Simulation summary

r2SCAN meta-GGA predicts that diffusion of the Si self-interstitial along the Σ5 (310)[001] symmetric tilt grain boundary in fluorite CoSi2 (remark: not checked against measurements; the defect's lowest form includes an antisite, and might come apart; a path might leave an antisite behind; may depend on the cell's width) has a migration barrier in the easiest direction minus the bulk's of -1.64 eV and a migration barrier in the easiest direction minus the bulk's, plus the segregation energy of -2.83 eV.
RPBE gives diffusion of the Ti self-interstitial along the coincidence interface of C54 TiSi2(001) with Si-terminated 3C-SiC(111) (3 surface cells matched to 7, twisted by 10.7°, SiC under 1.6% and 1% strain, shortest axis taken as a and longest as c) (remark: the same calculation in r2SCAN missed its lab check; an idealized interface; a path might leave an antisite behind) a migration barrier in the easiest direction minus the bulk's of 1.32 eV and a migration barrier in the easiest direction minus the bulk's, plus the segregation energy of -0.64 eV.